DFT results

Pt4SSe2Te5 (P3m1), neutral Se vacancy (site 2 of 2), 36-atom cell
functional: HSE
D(E) averaged from about 0.4 eV below to about 0.4 eV above EF: 0.311 states/eV per atom

La2Pt3HfGe4 (C222, #21)
functional: r²SCAN
D(E) averaged from about 0.4 eV below to about 0.4 eV above EF: 0.353 states/eV per atom

rock-salt InSe (Fm-3m, #225), Sc at the In position, 1 of 16 replaced
functional: r²SCAN
D(E) averaged from about 0.4 eV below to about 0.4 eV above EF: 0.404 states/eV per atom

Ni2InSnBi2 (P42/mcm, #132)
functional: HSE
D(E) averaged from about 0.4 eV below to about 0.4 eV above EF: 0.378 states/eV per atom
enthalpy of mixing ΔH_mix from the P42/mcm end members Ni2InSn3 and Ni2InBi3: 23.52 meV per atom

MoPt6Ni5 (Cmmm, #65)
functional: GAM
D(E) averaged from about 0.4 eV below to about 0.4 eV above EF: 1.202 states/eV per atom
spin polarization near the Fermi level: -43.51 %
largest on-site spin moment: 0.743 μB

Ti2Ta5 (I4/mmm, #139), neutral C in an interstitial position, supercell size: 35 atoms
functional: r²SCAN
D(E) averaged from about 0.4 eV below to about 0.4 eV above EF: 1.306 states/eV per atom

Ti3Rh2NiGaAl2 (Amm2, #38), neutral Ti vacancy (site 2 of 2), supercell size: 27 atoms
functional: r²SCAN
D(E) averaged from about 0.4 eV below to about 0.4 eV above EF: 0.601 states/eV per atom

Sc2MgGa (Fm-3m)
functional: LDA
D(E) averaged from about 0.4 eV below to about 0.4 eV above EF: 0.718 states/eV per atom

MnSn2SbO8 (Cmmm), neutral Sb-on-Sn antisite, 24-atom cell
functional: GGA-PBEsol
D(E) averaged from about 0.4 eV below to about 0.4 eV above EF: 0.163 states/eV per atom
spin polarization near the Fermi level: 79.78 %
total spin moment ms of the cell: 8.762 μB
largest on-site spin moment: 3.671 μB

TiIrSi (Pnma), neutral Ti-on-Ir antisite, 24-atom cell
functional: BLYP
remark: doubtful: the average over energy may be far from the value at the Fermi level itself, and can even change the other way
D(E) averaged from about 0.4 eV below to about 0.4 eV above EF: 0.669 states/eV per atom

Zr3Ni2Si4 (C2/m, #12)
functional: rMS-RPBEl
D(E) averaged from about 0.4 eV below to about 0.4 eV above EF: 0.391 states/eV per atom

rhombohedral Sb (R-3m)
functional: r2SCAN+D3(BJ)
remark: doubtful
D(E) averaged from about 0.4 eV below to about 0.4 eV above EF: 0.162 states/eV per atom

AgAl5 (P3m1, #156), Au at the Ag position (site 2 of 2), 1 of 8 replaced
functional: optB88-vdW
D(E) averaged from about 0.4 eV below to about 0.4 eV above EF: 0.372 states/eV per atom

ScIr2NiB (P4/mmm, #123), neutral Ni antisite on the Ir site, supercell size: 30 atoms
functional: GGA-PBEsol
D(E) averaged from about 0.4 eV below to about 0.4 eV above EF: 0.324 states/eV per atom

L12 TiRh3, Lu at the Ti position, 25% Lu-doped
functional: TM
D(E) averaged from about 0.4 eV below to about 0.4 eV above EF: 0.925 states/eV per atom

MgIrNiGa (F-43m, #216), Ca at the Mg position, 25% Ca-doped
functional: HSE
D(E) averaged from about 0.4 eV below to about 0.4 eV above EF: 0.310 states/eV per atom